Computed values

formula, case, method, remark, "core-level Hf 4f7/2 binding energy (from the vacuum level of the adsorbate-free surface, calibrated to one measured line) [eV]"
"hydroxylated m-HfO2(-111) with 2.3 terminal OH, 2.3 bridging OH and 2.3 H2O per nm²", "surface Hf atom (bonded to 6 O, and to N of the adsorbate; 1.9 Å below the adsorbate-free surface's top heavy atom) beside reacted Sn(NMe2)4 (turned into C8H25N4Sn (with H from the slab, on Hf and O)), coverage = 0.76/nm2", HSE06 ΔSCF on r²SCAN+rVV10 geometries, "its lab check passed, but had no case like this; its calibration, in a metal, may not carry over; other products may be lower; less sure for a transition metal in a compound", 20.94